Computed values

Crystal & Symmetry & Theory & Field gradient Vzz (Ge) [×10²¹ V/m²] & Field gradient's asymmetry (Ge) & Quadrupole coupling size (Ge) [MHz] & Highest NQR line (Ge) [MHz] \\
\hline
tetragonal Ni$_{15}$Cu$_4$Ge & P4/mmm & r²SCAN & -0.45 & 0.00 & 2.14 & 0.357 \\